First-principles data

Calculations on K2NaGaAs2 (Ibam) with DFT (r2SCAN) yield a G of 15 GPa and a Young's modulus of 38 GPa.
With DFT (r2SCAN), we obtain for Mn3C2 (R-3c, No. 167) a G of 109 GPa and a Young's modulus of 283 GPa.
Calculations on OsMn (Pm-3m, No. 221) with DFT (r2SCAN) yield a G of 141 GPa and a Young's modulus of 359 GPa.
Calculations on 6H-barium ruthenium trioxide with DFT (r2SCAN) yield a G of 62 GPa and a Young's modulus of 163 GPa.